DFT results

[ωB97X-D3(BJ)] gas-phase silylation Hf(N(CH3)2)3Cp + SiH4 → Hf(N(CH3)2)3(SiH3) + CpH: r(Hf–Si) for the bond formed in the first product = 2.74 Å, Mayer bond order of the new Hf-Si bond in the first product = 0.91, Hf Hirshfeld charge (first product) = 0.59 e, length of the newly formed H–C bond in the second product = 1.11 Å, Mayer bond order between the newly bonded H and C atoms in the second product = 0.92